DFT results

At the DFT-PBE level, a (100)-oriented film of zirconia (ZrO₂) (≈9 Å thick, Zr → Sn substitution at the outermost Zr sites) shows a VBM depth below vacuum of 5.62 eV.